Simulation summary

one-monolayer-thick NbOI₂ nanosheet adopting the NbOI₂ structure type, +2% in-plane biaxial strain, relaxed starting from a polar phase; PBEsol (remark: not checked against measurements); 2D stress along the metal-oxygen chain axis (positive if tensile) 1.67 N/m; 2D stress along the halogen-bridged axis (positive if tensile) 1.37 N/m